First-principles data

OH-terminated amorphous SiO<sub>2</sub> (4.1 OH nm⁻²), reaction [C7H5O2]* + MoCl5 → Cl* + [C7H5O2]MoCl4 at a full inhibitor layer of benzoic acid (bound by PhCOOH + OH* → C7H5O2* + H2O; 3.4 per nm²), at a gas pressure of 10 Pa, in a 1.45 nm² simulation cell by transition-state theory on r²SCAN+rVV10 (remark: not checked against measurements; one patch of a glass that a learned potential made; the slab has a lower form; with estimated vibrations) -> log10 of the net rate per site in s⁻¹, ignoring competing reactions (250 °C) -15.4, log10 of the net rate per site in s⁻¹, ignoring competing reactions (400 °C) -12.1, log10 of the net rate per site in s⁻¹, ignoring competing reactions (550 °C) -10.0
a-Al<sub>2</sub>O<sub>3</sub> with 7.2 F/nm², reaction F* + Hf(NEtMe)4 → NEtMe* + HfF(NEtMe)3 (Hf(NEtMe)4 = tetrakis(ethylmethylamido)hafnium), at a gas pressure of 10 Pa, in a 2.22 nm² simulation cell by transition-state theory on rev-vdW-DF2//r²SCAN+rVV10 (remark: this method missed its lab check on sticking probabilities; a lower path may exist; includes a rearrangement of the surface; one patch of a glass that a learned potential made; the saddle may be that of another motion; the slab has a lower form; with estimated vibrations) -> log10 of the net rate per site in s⁻¹, ignoring competing reactions (150 °C) -17.3, log10 of the net rate per site in s⁻¹, ignoring competing reactions (250 °C) -11.6, log10 of the net rate per site in s⁻¹, ignoring competing reactions (350 °C) -8.5, log10 of the net rate per site in s⁻¹, ignoring competing reactions (450 °C) -8.3
bare Ru(0001), reaction RuO4 → RuO3* + O* at a full inhibitor layer of 1-hexyne (bound by BuCCH → C6H9* + ½ H2; 6.3 per nm²), 1.57 nm² cell, gas at 10 Pa by transition-state theory on rev-vdW-DF2//r²SCAN+rVV10 (remark: not checked against measurements; a higher saddle may lie on the way; from a constrained structure, not a true saddle; other bonds change too; the adsorbed precursor is ionized, so this holds only at about one per cell; the top may be a constrained point on the way into the layer; the top of the way in, as none of the reaction's own was located; with estimated vibrations) -> log10 of the net rate per site in s⁻¹, ignoring competing reactions (150 °C) -28.6, log10 of the net rate per site in s⁻¹, ignoring competing reactions (250 °C) -23.0, log10 of the net rate per site in s⁻¹, ignoring competing reactions (350 °C) -19.2
clean TiN(100) surface, reaction C4H11O3Si* + H2 → Si(nBu)(OH)3 + H* at a full inhibitor layer of butyltrihydroxysilane (bound by Si(nBu)(OH)3 → SiC4H11O3* + ½ H2; 5.6 per nm²), at a gas pressure of 10 Pa, in a 1.78 nm² simulation cell by transition-state theory on rev-vdW-DF2//r²SCAN+rVV10 (remark: r2SCAN+rVV10 missed its lab check on layers' densities and losses; a higher saddle may lie on the way) -> log10 of the net rate per site in s⁻¹, ignoring competing reactions (150 °C) -31.7, log10 of the net rate per site in s⁻¹, ignoring competing reactions (250 °C) -25.0, log10 of the net rate per site in s⁻¹, ignoring competing reactions (350 °C) -20.5, log10 of the net rate per site in s⁻¹, ignoring competing reactions (450 °C) -17.2
OH-terminated amorphous HfO<sub>2</sub> (6.7 OH nm⁻²), reaction [C2H4S2]H* + HfCl4 → [C2H4S2]HfCl3* + HCl at a full inhibitor layer of 1,2-ethanedithiol (bound by ethanedithiol + OH* → C2H5S2* + H2O; 3.3 per nm²), less one molecule per cell,, at a gas pressure of 10 Pa, in a 1.19 nm² simulation cell by transition-state theory on HSE06-D3(BJ)//r²SCAN+rVV10 (remark: not checked against measurements; one patch of a glass that a learned potential made; with estimated vibrations) -> log10 of the net rate per site in s⁻¹, ignoring competing reactions (150 °C) -1.8, log10 of the net rate per site in s⁻¹, ignoring competing reactions (250 °C) 1.2, log10 of the net rate per site in s⁻¹, ignoring competing reactions (350 °C) 2.2
a-Si<sub>3</sub>N<sub>4</sub> with 4.3 NH<sub>2</sub>/nm² and 4.3 NH/nm², reaction N-H* + Ru(EtCp)2 → N-Ru(EtCp)* + EtCpH (Ru(EtCp)2 = bis(ethylcyclopentadienyl)ruthenium) at a full inhibitor layer of 1,2-ethanedithiol (bound by ethanedithiol + NH2* → C2H5S2* + NH3; 3.4 per nm²), less one molecule per cell,, at a gas pressure of 10 Pa, in a 1.16 nm² simulation cell by transition-state theory on HSE06-D3(BJ)//r²SCAN+rVV10 (remark: not checked against measurements; a lower path may exist; an unconfirmed saddle; its edge-sharing tetrahedra may be unusually reactive; one patch of a glass that a learned potential made; the reference layer relaxed to a lower form; the separated products may be too high; the slab has a lower form; with estimated vibrations) -> log10 of the net rate per site in s⁻¹, ignoring competing reactions (150 °C) -26.2, log10 of the net rate per site in s⁻¹, ignoring competing reactions (250 °C) -21.5, log10 of the net rate per site in s⁻¹, ignoring competing reactions (350 °C) -18.3
bare (111) face of copper, reaction [C4H9S]* + CoCp(CO)2 → C5H5* + [C4H9S]Co(CO)2 (CoCp(CO)2 = dicarbonyl(cyclopentadienyl)cobalt) at a full inhibitor layer of butanethiol (bound by BuSH → C4H9S* + ½ H2; 6.1 per nm²), at a gas pressure of 10 Pa, in a 1.48 nm² simulation cell by transition-state theory on rev-vdW-DF2//r²SCAN+rVV10 (remark: not checked against measurements; an inhibitor lifts off the surface, over an unknown barrier; from a constrained structure, not a true saddle; its electronic state is in doubt; the final products' energy is unknown; with estimated vibrations) -> log10 of the net rate per site in s⁻¹, ignoring competing reactions (150 °C) -41.1, log10 of the net rate per site in s⁻¹, ignoring competing reactions (250 °C) -33.4, log10 of the net rate per site in s⁻¹, ignoring competing reactions (350 °C) -28.1
bare (110) face of tungsten, reaction Mo(MeCp)(CO)2(NO) → O* + C8H7MoNO2* (Mo(MeCp)(CO)2(NO) = dicarbonyl(methylcyclopentadienyl)(nitrosyl)molybdenum) at a full inhibitor layer of aniline (bound by aniline → C6H6N* + ½ H2; 2.7 per nm²), less one molecule per cell,, at a gas pressure of 10 Pa, in a 1.48 nm² simulation cell by transition-state theory on r²SCAN+rVV10 (remark: not checked against measurements; an upper limit; with estimated vibrations) -> log10 of the net rate per site in s⁻¹, ignoring competing reactions (150 °C) 4.2, log10 of the net rate per site in s⁻¹, ignoring competing reactions (250 °C) 4.2, log10 of the net rate per site in s⁻¹, ignoring competing reactions (350 °C) 4.1